Simulation summary

At the PBEsol on HSE06 geometries level, the niobium-magnesium pair (Nb_Hf–Mg_Hf) in monoclinic HfO2 (#14) (charge -2, spin 1/2, about C1 symmetry, nucleus: Hf with 7 O at 1.99 to 2.28 Å, 3.38 Å from the atom with the most spin) shows a Voronoi spin population of the atom of 0.015 electrons.
According to r²SCAN on HSE06 geometries, the titanium-chlorine pair (Ti_Si–Cl_C) in 4H-SiC (4H polytype, charge +1, spin 1, on the quasi-cubic site of C and the quasi-cubic site of Si, about Cs symmetry, nucleus: Si with 4 C at 1.89 to 1.90 Å and 1 Si at 2.62 Å, 5.75 Å from the atom with the most spin, mean of 2 alike) (remark: the ground state is unsure) has a Voronoi spin population of the atom of 0.062 electrons.